Relaxed structures from a DFT study of one Cl2 molecule in organosilicate glass (SiCOH) with one methyl group to each Si (modelled as Si22C22O33H66)

They can include metastable forms, forms that only their symmetry keeps from distorting, and reference structures, such as a clean host or a free molecule. Many lattices were held, and may come from another functional. Learned potentials proposed many of the starting structures, and made any amorphous part.

A cell of the film with one added Cl2 (22 C, 2 Cl, 66 H, 33 O and 22 Si atoms), relaxed in r2SCAN+rVV10:
145
Lattice="12.3945 -0.1529 0.0934 -0.1521 12.0076 0.1371 0.0972 0.1353 11.3159" pbc="T T T"
H 4.638 3.754 0.159
H 11.411 10.685 0.306
H 7.782 1.757 0.42
H 4.866 2.013 0.352
H 11.607 2.575 0.448
C 5.469 11.275 0.407
Si 7.321 11.347 0.371
H 5.122 10.243 0.536
H 1.105 0.592 0.55
H 6.228 3.124 0.599
Si 12.316 4.923 0.551
C 5.155 2.99 0.749
C 5.838 6.6 0.823
H 2.45 1.641 1.015
H 4.875 6.103 0.985
C 0.758 8.52 1.013
H 1.247 9.5 1.019
H 9.052 3.388 1.128
H 9.491 7.181 1.068
H 5.716 7.643 1.141
C 8.97 8.144 1.105
C 1.945 0.698 1.244
O 1.365 4.829 1.175
H 8.342 5.002 1.19
H 2.493 11.883 1.195
H 5.103 11.851 1.266
H 12.103 8.514 1.381
H 6.568 6.138 1.491
H 9.657 8.869 1.557
O 11.271 5.416 1.701
C 8.744 4.191 1.805
H 1.22 7.907 1.793
H 8.12 8.058 1.787
O 7.832 11.019 1.879
H 3.794 8.795 2.009
H 7.941 3.824 2.447
Si 4.697 3.185 2.515
O 3.148 3.652 2.645
Si 2.05 4.83 2.636
H 9.197 1.688 2.814
Si 10.191 4.8 2.758
O 2.762 6.255 2.889
Si 1.328 0.683 2.978
C 3.784 8.904 3.098
O 0.415 2.003 3.235
O 5.649 4.3 3.21
O 10.061 10.766 3.216
Si 8.53 11.326 3.301
O 0.262 11.37 3.336
O 4.815 1.797 3.356
H 4.732 9.363 3.4
H 2.972 9.593 3.359
H 11.252 8.117 3.488
C 8.639 1.112 3.556
H 7.607 1.48 3.581
O 10.871 3.579 3.593
O 0.957 4.535 3.791
O 9.796 5.982 3.795
Si 3.544 7.266 3.901
O 2.55 0.621 4.05
Si 11.386 10.499 4.132
Si 12.325 3.142 4.183
O 4.978 6.604 4.312
H 0.37 8.618 4.252
C 11.694 8.69 4.307
O 7.693 10.517 4.444
H 9.101 1.321 4.527
Si 5.818 5.236 4.52
Si 3.913 1.279 4.629
O 8.335 7.986 4.635
O 7.377 5.537 4.69
Si 8.713 6.433 4.915
H 4.996 11.198 5.103
O 2.634 7.438 5.243
H 11.246 8.319 5.234
Si 7.915 9.3 5.498
C 4.944 0.083 5.563
O 3.488 2.553 5.559
O 11.112 11.214 5.584
H 5.913 0.542 5.793
O 5.307 4.452 5.843
H 5.524 8.815 5.931
C 12.23 2.764 5.975
H 11.594 1.886 6.13
H 12.325 6.045 6.068
O 2.752 4.978 6.247
H 0.835 2.684 6.262
Cl 1.847 10.109 6.327
Si 3.908 3.854 6.438
Si 2.272 6.509 6.545
C 6.42 9.02 6.523
O 9.155 9.666 6.483
H 11.826 3.602 6.55
C 9.329 6.203 6.633
H 4.325 11.783 6.638
H 9.57 5.155 6.837
H 10.219 6.805 6.83
H 8.959 0.715 6.893
C 0.469 6.561 6.856
Si 10.281 10.756 6.91
H 0.148 7.587 7.064
H 6.234 9.906 7.138
H 6.572 8.18 7.211
Cl 1.578 11.82 7.295
H 8.568 6.52 7.356
C 9.633 0.198 7.584
H 0.19 5.948 7.72
O 3.127 7.099 7.777
H 4.168 9.855 7.878
O 11.309 10.005 7.914
H 10.361 0.926 7.957
C 4.104 3.416 8.212
H 4.93 2.714 8.369
H 3.189 2.955 8.598
H 7.129 5.184 8.575
H 8.883 11.855 8.571
H 4.303 4.319 8.801
C 3.988 9.61 8.925
Si 3.654 7.808 9.13
H 3.146 10.216 9.274
O 5.016 7.028 9.523
O 0.25 8.75 9.542
Si 11.348 9.569 9.477
H 4.88 9.892 9.493
C 7.073 5.114 9.668
O 9.971 8.769 9.806
H 6.456 4.246 9.906
H 7.849 1.429 10.031
H 8.086 4.927 10.042
O 7.507 7.857 10.028
H 0.213 3.328 10.22
H 0.076 11.719 10.238
Si 6.387 6.701 10.338
O 2.531 7.591 10.292
H 10.712 11.767 10.358
H 10.915 3.666 10.49
C 11.524 11.061 10.553
O 0.198 6.402 10.691
Si 0.974 7.84 10.684
Si 8.622 8.818 10.717
O 8.036 10.344 10.687
H 5.1 11.809 10.816
C 8.208 1.132 11.022
H 9.303 1.149 11.004
C 11.854 3.514 11.033

A cell of the film with one added Cl2 (22 C, 2 Cl, 66 H, 33 O and 22 Si atoms), relaxed in r2SCAN+rVV10:
145
Lattice="12.3945 -0.1529 0.0934 -0.1521 12.0076 0.1371 0.0972 0.1353 11.3159" pbc="T T T"
H 9.144 1.19 0.136
H 11.444 2.928 0.244
C 4.521 2.879 0.343
H 11.423 11.017 0.306
C 5.464 11.28 0.316
H 5.106 10.251 0.418
Si 7.305 11.4 0.504
H 0.999 0.441 0.571
H 7.574 1.841 0.62
Si 12.257 5.186 0.607
H 9.05 3.824 0.781
H 2.192 9.693 0.777
H 1.954 1.877 0.941
H 2.698 0.263 1.022
C 5.754 7.334 0.993
C 1.459 8.9 0.967
H 9.861 7.391 1.061
C 9.296 8.324 1.141
H 4.98 11.895 1.085
C 1.785 0.834 1.219
O 1.239 4.805 1.205
H 8.246 5.357 1.165
H 4.722 7.008 1.179
H 5.853 8.36 1.366
H 0.573 9.374 1.399
C 8.684 4.454 1.598
H 6.416 6.705 1.593
H 9.963 9.078 1.571
H 1.881 8.224 1.718
O 11.242 5.609 1.805
H 8.479 8.181 1.856
O 7.694 10.992 2.04
H 7.888 3.912 2.111
Si 4.437 3.144 2.158
O 5.474 4.334 2.56
O 2.973 3.613 2.685
Si 1.832 4.75 2.705
Si 10.097 4.871 2.701
H 9.008 1.774 2.794
Si 1.247 0.685 2.972
O 4.752 1.785 3.002
O 2.422 6.204 3.091
O 10.099 10.934 3.144
H 11.895 8.245 3.231
O 0.15 1.825 3.32
O 10.695 3.49 3.318
O 0.35 11.263 3.31
Si 8.539 11.386 3.366
C 8.523 1.176 3.568
H 7.463 1.458 3.604
H 3.862 8.959 3.56
O 0.748 4.346 3.823
O 7.211 5.841 3.752
O 9.764 5.873 3.94
O 2.497 0.754 4.005
Si 5.814 5.089 3.953
Si 12.026 3.026 4.129
Si 11.388 10.521 4.066
C 11.625 8.7 4.189
H 2.211 9.022 4.188
H 5.005 11.003 4.2
Si 4.028 1.161 4.342
O 4.724 6.204 4.346
Si 3.202 6.774 4.405
C 3.207 8.605 4.364
H 8.985 1.459 4.519
H 10.729 8.195 4.545
O 7.914 10.566 4.627
Si 8.42 6.376 4.699
O 8.384 7.994 4.681
H 0.051 8.659 4.799
C 4.853 11.716 5.016
O 5.949 3.979 5.125
H 5.997 0.005 5.233
H 3.578 9.012 5.309
O 3.982 2.284 5.528
O 11.154 11.214 5.531
Si 8.082 9.289 5.616
O 2.513 6.156 5.744
H 4.34 11.198 5.83
C 11.681 2.785 5.912
H 10.827 2.115 6.039
H 5.715 8.791 6.071
H 0.145 2.481 6.324
Si 5.006 3.308 6.277
H 11.451 3.739 6.398
C 8.194 5.757 6.418
H 8.546 4.728 6.549
H 7.122 5.771 6.647
O 9.385 9.536 6.559
C 6.596 9.054 6.664
H 8.863 0.567 6.759
Cl 11.498 6.799 6.783
Si 10.39 10.773 6.899
H 6.657 1.65 7.046
O 4.176 4.485 7.002
Si 3.085 5.673 7.195
H 8.694 6.39 7.153
H 6.377 9.964 7.232
H 6.767 8.257 7.396
C 9.563 0.152 7.493
C 6.054 2.435 7.513
H 2.323 9.68 7.618
H 4.047 10.127 7.565
H 1.191 4.243 7.769
O 3.853 6.952 7.845
H 10.19 0.967 7.866
O 11.52 10.252 7.939
H 6.733 3.137 8.009
C 3.244 9.753 8.205
H 5.431 1.97 8.285
C 1.76 5.026 8.281
Cl 10.882 5.975 8.478
H 8.821 11.773 8.471
H 1.066 5.8 8.606
H 6.562 5.647 8.789
Si 3.709 8.137 8.953
H 3.074 10.497 8.992
H 2.215 4.591 9.179
Si 11.463 9.845 9.512
O 5.136 8.283 9.707
O 0.362 9.061 9.685
H 5.219 5.19 9.837
C 6.217 5.634 9.828
O 10.083 9.031 9.776
O 2.572 7.665 10.023
H 12.365 3.658 10.107
O 7.727 7.955 10.179
H 0.003 12.121 10.212
H 7.949 1.504 10.251
H 10.629 11.986 10.346
H 6.889 4.983 10.4
H 10.705 4.162 10.456
Si 6.237 7.359 10.5
C 11.512 11.372 10.548
H 5.242 11.777 10.648
Si 1.184 8.128 10.728
Si 8.816 8.991 10.794
O 8.154 10.485 10.819
C 11.676 3.937 10.909
O 0.281 6.802 10.977
H 4.052 3.802 11.151
C 8.16 1.237 11.293
H 5.65 3.064 11.3
H 4.197 2.052 11.362

A cell of the film with one added Cl2 (22 C, 2 Cl, 66 H, 33 O and 22 Si atoms), relaxed in r2SCAN+rVV10:
145
Lattice="12.3945 -0.1529 0.0934 -0.1521 12.0076 0.1371 0.0972 0.1353 11.3159" pbc="T T T"
H 9.141 1.192 0.128
H 11.453 2.916 0.241
C 4.521 2.879 0.338
H 11.423 10.997 0.317
C 5.467 11.275 0.308
H 5.109 10.245 0.397
Si 7.308 11.396 0.496
H 1.003 0.428 0.572
H 7.568 1.836 0.614
Si 12.254 5.18 0.606
H 9.052 3.8 0.795
H 2.176 9.694 0.773
H 1.951 1.871 0.934
H 2.703 0.261 1.021
C 5.752 7.335 0.995
C 1.448 8.896 0.963
H 9.852 7.379 1.058
C 9.297 8.319 1.137
H 4.983 11.88 1.083
C 1.787 0.828 1.217
O 1.238 4.801 1.202
H 8.253 5.342 1.155
H 4.726 6.996 1.187
H 5.838 8.365 1.361
H 0.559 9.365 1.396
C 8.685 4.442 1.603
H 6.426 6.72 1.596
H 9.974 9.066 1.565
H 1.874 8.222 1.713
O 11.241 5.604 1.805
H 8.481 8.186 1.853
O 7.699 10.993 2.032
H 7.885 3.91 2.118
Si 4.441 3.147 2.154
O 5.475 4.34 2.554
O 2.976 3.615 2.683
Si 1.834 4.751 2.701
Si 10.098 4.866 2.704
H 9.012 1.77 2.799
Si 1.252 0.685 2.971
O 4.758 1.789 2.997
O 2.424 6.207 3.083
O 10.097 10.924 3.153
O 0.162 1.831 3.317
O 10.698 3.486 3.322
H 11.922 8.249 3.277
O 0.348 11.269 3.319
Si 8.537 11.381 3.365
H 3.855 8.963 3.535
C 8.526 1.171 3.572
H 7.467 1.456 3.613
O 7.211 5.855 3.748
O 0.751 4.352 3.822
Si 5.816 5.098 3.946
O 9.764 5.868 3.943
O 2.505 0.752 4.001
Si 12.034 3.029 4.13
Si 11.388 10.528 4.08
C 11.635 8.71 4.226
H 2.208 9.028 4.174
H 5.021 11.006 4.207
Si 4.034 1.164 4.337
O 4.724 6.212 4.341
C 3.206 8.614 4.346
Si 3.202 6.782 4.396
H 8.992 1.447 4.523
H 10.738 8.201 4.574
O 7.9 10.559 4.618
Si 8.422 6.376 4.7
O 8.399 7.994 4.693
H 0.052 8.682 4.851
C 4.862 11.722 5.018
O 5.951 3.985 5.115
H 6.003 0.016 5.238
H 3.584 9.026 5.285
O 3.986 2.289 5.521
O 11.148 11.237 5.538
Si 8.079 9.292 5.618
O 2.512 6.17 5.737
H 4.348 11.207 5.833
C 11.699 2.783 5.914
H 10.86 2.096 6.045
H 5.716 8.773 6.065
H 0.175 2.497 6.319
Si 5.009 3.315 6.269
H 11.454 3.732 6.401
C 8.185 5.75 6.415
H 8.532 4.72 6.543
H 7.113 5.768 6.64
O 9.374 9.564 6.564
C 6.591 9.046 6.661
H 8.874 0.604 6.775
Cl 11.476 6.809 6.817
Si 10.385 10.794 6.907
H 6.668 1.667 7.041
O 4.174 4.491 6.99
Si 3.082 5.678 7.186
H 8.685 6.378 7.155
H 6.361 9.957 7.224
H 6.766 8.255 7.396
C 9.567 0.175 7.508
C 6.056 2.446 7.507
H 2.309 9.679 7.635
H 4.034 10.117 7.554
H 1.176 4.257 7.748
O 3.851 6.953 7.845
H 10.2 0.981 7.892
O 11.515 10.263 7.943
H 6.727 3.151 8.01
C 3.239 9.751 8.208
H 5.432 1.973 8.273
C 1.754 5.028 8.266
Cl 10.861 5.945 8.492
H 8.818 11.793 8.479
H 1.068 5.805 8.603
H 6.57 5.645 8.795
Si 3.706 8.135 8.955
H 3.084 10.499 8.994
H 2.21 4.579 9.157
Si 11.46 9.84 9.512
O 5.133 8.28 9.709
O 0.359 9.054 9.676
H 5.219 5.187 9.832
C 6.217 5.632 9.831
O 10.082 9.02 9.768
O 2.569 7.66 10.024
H 12.357 3.659 10.101
H 7.945 1.504 10.243
O 7.724 7.951 10.179
H -0.007 12.113 10.224
H 6.885 4.982 10.408
H 10.619 11.971 10.365
H 10.698 4.152 10.468
Si 6.234 7.356 10.502
C 11.506 11.359 10.56
H 5.245 11.784 10.644
Si 1.178 8.123 10.724
Si 8.817 8.985 10.79
O 8.159 10.48 10.814
C 11.674 3.93 10.91
O 0.278 6.795 10.975
H 4.045 3.799 11.147
C 8.157 1.235 11.285
H 5.648 3.068 11.291
H 4.2 2.05 11.362

A cell of the film (22 C, 66 H, 33 O and 22 Si atoms), relaxed in r2SCAN+rVV10:
143
Lattice="12.3945 -0.1529 0.0934 -0.1521 12.0076 0.1371 0.0972 0.1353 11.3159" pbc="T T T"
H 4.545 3.767 0.119
H 4.993 2.062 0.259
H 11.303 10.896 0.345
H 11.824 2.75 0.356
H 5.044 10.069 0.436
C 5.379 11.11 0.367
H 1.128 0.698 0.486
H 6.216 3.326 0.467
Si 0.073 5.26 0.502
Si 7.224 11.227 0.489
H 7.609 1.642 0.672
C 5.176 3.06 0.667
C 5.709 6.725 0.742
H 4.661 6.423 0.861
H 2.543 1.598 1.04
H 9.195 3.461 1.043
H 9.772 7.21 0.975
H 8.451 5.063 1.144
C 9.146 8.102 1.079
C 0.76 8.762 1.15
H 2.44 11.835 1.117
C 1.954 0.689 1.202
O 1.504 5.023 1.246
H 6.335 5.974 1.234
H 1.196 9.765 1.172
H 4.907 11.678 1.177
H 5.836 7.667 1.291
H 12.102 8.696 1.53
H 9.736 8.867 1.593
C 8.862 4.24 1.738
O 11.383 5.508 1.742
H 8.308 7.861 1.741
H 1.263 8.158 1.912
O 7.671 10.83 2.008
H 8.06 3.833 2.358
H 3.93 8.891 2.402
Si 4.77 3.167 2.459
O 3.307 3.829 2.67
Si 10.28 4.841 2.743
Si 2.149 4.943 2.724
H 9.164 1.526 2.772
Si 1.304 0.648 2.924
O 2.769 6.38 3.112
O 4.716 1.699 3.17
O 0.498 2.027 3.203
O 5.871 4.078 3.239
O 0.139 11.407 3.245
O 9.984 10.604 3.263
Si 8.458 11.185 3.375
C 4 8.893 3.494
C 8.618 0.992 3.556
H 7.598 1.392 3.597
O 10.956 3.601 3.555
H 11.614 8.083 3.642
O 1.051 4.529 3.835
O 9.852 5.988 3.808
H 4.99 9.279 3.761
H 3.245 9.589 3.876
O 2.515 0.468 4.003
Si 0 3.299 4.077
Si 3.738 7.192 4.142
Si 11.353 10.499 4.15
O 5.158 6.403 4.273
Si 3.886 1.189 4.491
H 9.117 1.228 4.502
Si 5.97 5.034 4.546
C 11.828 8.749 4.482
H 0.504 8.834 4.618
O 7.679 10.416 4.585
O 7.516 5.351 4.806
O 8.33 7.872 4.797
Si 8.8 6.331 4.996
H 5.161 11.226 4.999
H 11.279 8.365 5.346
O 3.46 2.489 5.383
C 4.943 0.051 5.465
O 3.04 7.225 5.607
Si 7.971 9.214 5.644
O 11.078 11.295 5.562
H 5.821 0.586 5.847
O 5.378 4.258 5.841
C 12.25 2.732 5.951
H 11.527 1.921 6.079
H 0.198 6.19 6.095
H 0.822 2.546 6.243
H 5.645 8.612 6.179
Si 4.02 3.585 6.449
H 11.928 3.593 6.543
O 9.276 9.612 6.534
H 4.244 11.649 6.456
O 2.89 4.739 6.585
C 9.507 6.065 6.674
C 6.527 8.94 6.738
H 8.776 0.626 6.817
H 9.843 5.03 6.799
Si 2.513 6.301 6.847
H 10.355 6.726 6.873
Si 10.294 10.824 6.914
C 0.697 6.493 7.022
H 0.437 7.539 7.221
H 3.751 9.646 7.197
H 6.267 9.843 7.3
H 8.754 6.268 7.444
C 9.503 0.214 7.526
H 6.766 8.167 7.475
H 0.304 5.894 7.849
H 10.153 1.029 7.86
H 2.131 9.729 7.911
O 11.401 10.236 7.948
H 4.102 1.689 8.007
C 4.366 2.75 8.063
C 3.199 9.649 8.14
H 6.371 5.691 8.23
O 3.305 6.784 8.183
H 5.422 2.824 8.337
H 8.793 11.852 8.533
H 3.49 10.538 8.711
H 3.78 3.194 8.875
Si 3.548 8.115 9.097
C 6.202 5.503 9.296
H 5.235 5.001 9.384
Si 11.352 9.779 9.511
H 6.979 4.814 9.647
O 5.077 8.099 9.629
O 9.997 8.918 9.748
O 0.259 8.996 9.659
O 7.667 7.772 10.053
H 0.456 3.596 10.178
H 7.813 1.381 10.267
Si 6.2 7.083 10.257
H 11.144 3.887 10.427
O 2.577 8.014 10.402
H 12.316 11.848 10.377
H 10.549 11.921 10.387
C 11.408 11.275 10.592
Si 8.707 8.817 10.734
H 5.114 11.642 10.727
O 0.332 6.64 10.794
Si 1.011 8.124 10.808
O 8.016 10.294 10.783
C 12.072 3.728 10.987
C 8.104 1.053 11.271
H 9.197 1.09 11.338

A cell of the film (22 C, 66 H, 33 O and 22 Si atoms), relaxed in r2SCAN+rVV10:
143
Lattice="12.3945 -0.1529 0.0934 -0.1521 12.0076 0.1371 0.0972 0.1353 11.3159" pbc="T T T"
H 4.589 3.758 0.135
H 5.023 2.049 0.263
H 5.073 10.048 0.342
H 11.365 10.867 0.304
C 5.405 11.092 0.291
H 11.792 2.718 0.377
H 1.12 0.709 0.462
H 6.253 3.304 0.503
Si 0.043 5.229 0.511
Si 7.246 11.211 0.463
H 7.641 1.625 0.653
C 5.208 3.042 0.684
C 5.757 6.666 0.74
H 4.713 6.351 0.857
H 2.522 1.616 1.034
H 9.798 7.189 0.975
H 9.187 3.409 1.075
H 8.46 5.02 1.135
C 9.178 8.086 1.072
C 0.825 8.735 1.113
H 1.305 9.718 1.112
H 4.909 11.648 1.095
H 2.437 11.854 1.091
C 1.942 0.699 1.183
O 1.488 4.992 1.229
H 6.39 5.932 1.248
H 5.867 7.619 1.273
H 12.175 8.722 1.503
H 9.777 8.851 1.578
H 8.341 7.858 1.739
C 8.854 4.203 1.751
O 11.371 5.477 1.769
H 1.31 8.123 1.88
O 7.647 10.812 1.995
H 3.986 8.828 2.324
H 8.039 3.817 2.368
Si 4.766 3.133 2.468
O 3.295 3.79 2.645
Si 2.143 4.91 2.703
H 9.141 1.511 2.774
Si 10.261 4.814 2.764
Si 1.282 0.632 2.9
O 2.773 6.344 3.083
O 4.701 1.657 3.161
O 0.468 2.002 3.195
O 9.963 10.594 3.245
O 0.12 11.385 3.196
O 5.846 4.038 3.284
C 4.03 8.857 3.418
Si 8.435 11.168 3.362
C 8.591 0.972 3.551
H 7.57 1.372 3.588
O 10.937 3.584 3.592
H 11.593 8.065 3.571
H 5.016 9.241 3.7
O 1.042 4.502 3.813
O 9.811 5.963 3.816
H 3.27 9.568 3.764
O 2.488 0.441 3.985
Si -0.007 3.276 4.079
Si 3.732 7.177 4.105
Si 11.342 10.475 4.113
O 5.136 6.373 4.294
C 11.81 8.719 4.419
Si 3.859 1.156 4.479
H 9.084 1.205 4.5
Si 5.941 5.003 4.585
H 0.485 8.796 4.554
O 7.662 10.393 4.573
O 8.287 7.843 4.798
O 7.487 5.317 4.853
Si 8.769 6.308 5.012
H 5.069 11.154 5.046
H 11.258 8.327 5.277
O 3.437 2.465 5.356
C 4.898 0.022 5.478
O 11.094 11.26 5.536
O 2.999 7.268 5.553
Si 7.959 9.198 5.637
H 5.805 0.542 5.812
O 5.334 4.24 5.883
C 12.272 2.709 5.955
H 11.51 1.937 6.1
H 0.148 6.246 6.081
H 0.834 2.468 6.22
H 5.637 8.622 6.202
Si 3.931 3.593 6.418
O 2.802 4.758 6.436
O 9.282 9.586 6.505
H 4.204 11.687 6.501
H 12.012 3.583 6.559
C 9.497 6.067 6.684
H 8.815 0.601 6.82
H 9.85 5.038 6.816
Si 2.476 6.317 6.774
C 6.526 8.947 6.751
H 10.336 6.743 6.868
Si 10.315 10.784 6.889
C 0.67 6.544 6.996
H 0.429 7.593 7.198
H 3.797 9.625 7.235
H 6.278 9.856 7.308
C 9.541 0.175 7.521
H 8.75 6.266 7.46
H 6.764 8.177 7.491
H 0.286 5.95 7.832
H 10.199 0.981 7.86
H 2.17 9.682 7.935
O 11.424 10.177 7.913
C 4.122 2.816 8.08
O 3.32 6.72 8.106
H 3.415 1.985 8.177
H 5.132 2.424 8.236
H 6.488 5.612 8.239
C 3.235 9.588 8.171
H 8.833 11.809 8.527
H 3.522 10.452 8.782
H 3.906 3.528 8.881
Si 3.567 8.016 9.071
C 6.359 5.421 9.31
H 5.449 4.829 9.423
Si 11.385 9.736 9.48
O 5.092 7.966 9.609
O 0.29 8.949 9.631
H 7.204 4.812 9.65
O 10.028 8.884 9.736
O 7.689 7.762 10.051
H 0.402 3.564 10.185
H -0.025 11.957 10.229
H 7.878 1.363 10.25
Si 6.254 7.009 10.253
O 2.58 7.879 10.361
H 10.604 11.891 10.351
H 11.091 3.853 10.46
C 11.46 11.24 10.55
H 5.163 11.632 10.646
Si 8.74 8.797 10.726
O 0.285 6.609 10.801
Si 1.025 8.063 10.783
O 8.064 10.281 10.773
C 12.027 3.695 11.005
C 8.144 1.033 11.261
H 9.236 1.06 11.35

A cell of the film with one added Cl2 (22 C, 2 Cl, 66 H, 33 O and 22 Si atoms), relaxed in r2SCAN+rVV10:
145
Lattice="11.8319 -0.1017 0.5703 -0.1065 12.2159 -0.0664 0.5727 -0.072 11.2829" pbc="T T T"
H 5.988 5.491 0.314
Si 1.634 0.92 0.432
H 1.552 7.644 0.385
O 5.041 1.836 0.666
H 2.509 6.174 0.675
O 1.356 11.569 0.767
H 11.074 1.236 1.012
H 4.741 6.494 1.069
C 1.854 6.917 1.144
Si 7.203 11.187 1.137
C 5.381 5.619 1.219
H 4.739 4.739 1.336
O 11.466 5.11 1.272
O 7.074 9.593 1.42
H 9.644 11.372 1.395
Si 8.066 8.333 1.646
H 8.935 0.725 1.651
O 2.051 1.766 1.759
O 0.121 9.502 1.8
H 3.394 9.566 1.782
O 5.9 11.898 1.825
C 8.767 11.874 1.812
Si 0.39 6.069 1.864
H 2.434 7.431 1.914
Si 5.55 1.227 2.074
Si 1.212 10.663 2.113
H 9.864 2.983 2.355
O 9.393 8.848 2.399
O 7.328 7.221 2.528
O 6.803 2.079 2.602
C 2.86 10.024 2.62
Si 6.469 5.854 2.681
O 7.493 4.616 2.855
H 8.802 11.755 2.901
O 0.844 5.008 3.005
H 3.486 10.848 2.987
O 4.3 1.266 3.112
Si 2.84 1.982 3.145
O 11.17 7.007 3.116
Si 10.792 8.585 3.177
O 0.562 11.576 3.303
C 9.5 2.775 3.368
O 3.042 3.559 3.407
H 2.783 9.289 3.429
Si 7.691 3.131 3.497
H 9.767 1.748 3.63
H 6.14 10.135 3.78
H 10.045 3.454 4.036
Si 2.067 4.719 4.023
O 3.015 6.033 4.122
O 5.658 5.986 4.083
O 1.977 1.395 4.373
H 7.222 8.936 4.498
C 6.549 9.768 4.726
Si 1.031 0.122 4.754
Si 4.364 6.408 4.949
C 10.572 9.187 4.897
H 10.069 10.158 4.864
O 4.32 8.029 5.116
C 7.044 3.031 5.233
H 5.958 3.178 5.241
H 7.136 10.572 5.181
H 11.518 9.309 5.431
H 0.576 3.463 5.481
H 9.947 8.496 5.468
H 10.763 1.307 5.61
C 1.344 4.225 5.638
H 7.246 2.043 5.665
O 1.767 11.37 5.674
H 4.237 1.203 5.83
Si 5.182 9.227 5.822
H 7.492 3.786 5.888
H 0.867 5.092 6.105
O 4.187 10.45 6.132
C 11.334 0.571 6.183
Cl 1.771 7.986 6.157
H 2.084 3.82 6.333
H 7.363 6.063 6.328
H 9.131 6.144 6.332
H 8.164 7.628 6.319
H 10.578 11.93 6.326
H 4.448 4.448 6.425
C 4.425 5.533 6.574
C 8.221 6.613 6.724
Si 3.033 11.437 6.718
C 3.867 0.925 6.822
H 11.597 1.022 7.145
H 3.135 1.677 7.137
H 5.32 5.802 7.142
H 7.117 11.787 7.125
H 3.552 5.772 7.19
O 5.764 8.63 7.214
H 9.462 3.025 7.264
H 10.527 4.428 7.441
H 4.708 0.95 7.521
Cl 11.835 7.56 7.614
H 8.386 10.739 7.784
C 10.136 3.543 7.955
C 7.769 11.621 7.99
H 8.542 0.269 8.148
H 10.987 2.884 8.153
H 1.176 5.248 8.322
H 1.989 9.872 8.31
C 2.443 10.866 8.374
H 4.434 3.074 8.627
Si 8.249 6.674 8.565
Si 5.764 8.499 8.831
H 1.682 11.553 8.762
O 9.661 7.391 9.001
H 3.33 8.099 9.027
H 3.253 10.836 9.11
O 8.189 5.184 9.224
O 7.031 7.545 9.186
H 5.932 3.561 9.443
H 1.577 3.904 9.4
C 1.368 4.977 9.363
H 4.28 6.651 9.418
H 11.417 9.818 9.427
Si 9.297 4.008 9.539
C 4.24 7.74 9.517
O 5.949 9.98 9.475
Si 6.754 11.39 9.51
C 4.931 3.147 9.598
O 5.782 0.385 9.688
H 7.745 2.099 9.723
H 2.27 5.509 9.681
H 4.371 3.87 10.204
C 10.811 9.668 10.325
H 9.954 10.348 10.273
C 8.487 2.577 10.366
Si 10.273 7.914 10.432
Si 4.946 1.533 10.481
H 12.222 0.943 10.636
O 3.42 0.992 10.643
H 9.24 1.821 10.617
O 10.413 4.594 10.571
H 4.163 7.976 10.582
O 11.542 6.98 10.836
O 7.721 11.394 10.817
H 0.664 2.584 10.92
C 0.631 1.498 11.034
Si 11.767 5.366 10.985
H 11.427 9.935 11.19
H 7.991 2.879 11.294
O 9.067 7.656 11.495
